Simulation summary

r2SCAN+U predicts that NpTi2O6 (C2/m, #12) has a formation energy of -3.48 eV/atom.
r2SCAN+rVV10 gives zinc orthoarsenate (P21/c, #14) a bulk modulus of 77 GPa.
the study of doping limits (r2SCAN, against HSE06's band edges) predicts that SmBi3O6 (R3, #146) has a p-type doping limit above the valence-band top of 0.67 eV.
HSE gives AgPt2Se3 (P-3m1, #164) a computed least direct gap of 0.76 eV and a computed band gap with spin-orbit coupling of 0.56 eV.
r²SCAN predicts that Ti3Co4Cu (R-3m, #166) has an elongation of the equilibrium shape of 1, a flatness of the equilibrium shape of 1.02, a mean surface energy of the equilibrium shape of 2.46 J/m², a formation energy of a 5 nm particle of -0.035 eV per atom and a sphericity of the equilibrium shape of 0.95.
r²SCAN gives LuMn2Ge2 (I4/mmm, #139) a bulk modulus of 82 GPa.
r2SCAN+rVV10 gives the (103) surface of CsAu2Bi2 (P21/m) a work function of 3.46 eV.
r²SCAN predicts that RbC3O3 (C2/m) has a depth of the self-trapped hole's level of 1.04 eV and a hole self-trapping energy of 0.468 eV.
r²SCAN predicts that Mg4CdTl3 (001) (P4/mmm, #123) has a surface energy of 0.59 J/m2.
r²SCAN gives BaInP (Pnma, #62) a bulk modulus of 42 GPa.
r2SCAN+rVV10 gives K2Cu2SnTe4 (011) (Fmm2, #42) (remark: may be polar) a surface energy of 0.41 J/m2.
r2SCAN+rVV10 gives the (11-20) surface of SrMo3Te3 (P63/m) a surface energy of 0.57 J/m2.
r²SCAN gives Y4CO3 (Pm-3m, #221) a computed band gap of 0.00 eV.
r²SCAN gives Zr5SiSb3 (21-30) (P63/mcm, #193) a surface energy of 1.35 J/m2.
r²SCAN gives NiIrGe2 (110) (Pmc21, #26) an adsorption energy of H2O by r2SCAN of -0.38 eV, an adsorption energy of NH3 by r2SCAN of -0.75 eV and an adsorption energy of H2O less that of NH3 by r2SCAN of 0.366 eV.
HSE gives stannite CZGS (I-42m, #121) a volume of 18.9 Å³/atom.
GGA-PBEsol predicts that LuPdGa2 (Cmcm, #63) has a volume of 17.3 Å³/atom.
r2SCAN+rVV10 predicts that GaSiSe (R-3m, #166) has a formation energy of -0.45 eV/atom.
HSE predicts that Zn4BeS5 (I-4m2, #119) has a computed least direct gap of 3.75 eV.
r²SCAN predicts that Ti5VN4 (Pmmm, #47) has a formation energy of -1.58 eV/atom.
r2SCAN+rVV10 gives ScTaGe (P4/nmm, #129) a density of 8.80 g/cm³, an energy above competing phases of -2 meV/atom, a cohesive energy of 6.19 eV/atom and a states at Fermi level of 0.45 per eV per atom.
r²SCAN gives Li2BrCl (P4/mmm, #123) a formation energy of -1.89 eV/atom.
r²SCAN predicts that CoNbO4 (I41md, #109) has a bulk modulus of 238 GPa.
r²SCAN gives Sc2OsPb (100) (Fm-3m, #225) a surface energy of 0.70 J/m2.